Computed values

orthorhombic BiRhBaSb (Cmcm)
functional: r²SCAN+rVV10
absorption of a small sphere in water (400 to 700 nm): 20 μm²/μm³
absorption of a small sphere in water (700 to 1350 nm): 9.0 μm²/μm³

Hf2Pt3 (Cmcm)
functional: r2SCAN
absorption of a small sphere in water (400 to 700 nm): 12 μm²/μm³
absorption of a small sphere in water (700 to 1350 nm): 9.0 μm²/μm³

YIrIn (P-62m)
functional: r2SCAN
absorption of a small sphere in water (400 to 700 nm): 15 μm²/μm³
absorption of a small sphere in water (700 to 1350 nm): 5.6 μm²/μm³

hexagonal Pd<sub>13</sub>Y<sub>3</sub>B<sub>2</sub> (P6/mmm)
functional: r2SCAN
absorption of a small sphere in water (400 to 700 nm): 17 μm²/μm³
absorption of a small sphere in water (700 to 1350 nm): 4.5 μm²/μm³

tetragonal NbTiZr<sub>2</sub>O (P4/mmm)
functional: r2SCAN
absorption of a small sphere in water (400 to 700 nm): 16 μm²/μm³
absorption of a small sphere in water (700 to 1350 nm): 4.6 μm²/μm³

cubic SnCuPdY (F-43m)
functional: r2SCAN
absorption of a small sphere in water (400 to 700 nm): 21 μm²/μm³
absorption of a small sphere in water (700 to 1350 nm): 4.4 μm²/μm³

tetragonal InZn<sub>2</sub>Ag<sub>9</sub> (P4/mmm)
functional: r2SCAN
absorption of a small sphere in water (400 to 700 nm): 26 μm²/μm³
absorption of a small sphere in water (700 to 1350 nm): 1.3 μm²/μm³

hexagonal Zn<sub>6</sub>Zr<sub>2</sub>Hf (P6/mmm)
functional: r2SCAN
absorption of a small sphere in water (400 to 700 nm): 18 μm²/μm³
absorption of a small sphere in water (700 to 1350 nm): 6.7 μm²/μm³

Pd3Pt3B2 (Cmcm)
functional: r2SCAN
absorption of a small sphere in water (400 to 700 nm): 17 μm²/μm³
absorption of a small sphere in water (700 to 1350 nm): 5.0 μm²/μm³

tetragonal Sn<sub>2</sub>Pt<sub>2</sub>Rh<sub>4</sub>B (I4/mmm)
functional: r2SCAN
absorption of a small sphere in water (400 to 700 nm): 13 μm²/μm³
absorption of a small sphere in water (700 to 1350 nm): 2.1 μm²/μm³

AgZn6Ga5 (Pmmm)
functional: r2SCAN
absorption of a small sphere in water (400 to 700 nm): 6.7 μm²/μm³
absorption of a small sphere in water (700 to 1350 nm): 1.9 μm²/μm³

rhombohedral Pt<sub>3</sub>Sc<sub>4</sub> (R-3m)
functional: r2SCAN
absorption of a small sphere in water (400 to 700 nm): 24 μm²/μm³
absorption of a small sphere in water (700 to 1350 nm): 5.1 μm²/μm³

monoclinic CuPtLa<sub>2</sub> (P2<sub>1</sub>/m)
functional: r2SCAN
absorption of a small sphere in water (400 to 700 nm): 23 μm²/μm³
absorption of a small sphere in water (700 to 1350 nm): 6.6 μm²/μm³

monoclinic TaHf<sub>2</sub>Sc<sub>3</sub>N<sub>6</sub> (C2/m)
functional: r2SCAN
absorption of a small sphere in water (400 to 700 nm): 52 μm²/μm³
absorption of a small sphere in water (700 to 1350 nm): 2.5 μm²/μm³

CaLa4Zn5 (P4/mmm)
functional: r2SCAN
absorption of a small sphere in water (400 to 700 nm): 22 μm²/μm³
absorption of a small sphere in water (700 to 1350 nm): 5.1 μm²/μm³

tetragonal Ni<sub>15</sub>TiGe<sub>4</sub> (P4/mmm)
functional: r2SCAN
absorption of a small sphere in water (400 to 700 nm): 14 μm²/μm³
absorption of a small sphere in water (700 to 1350 nm): 2.3 μm²/μm³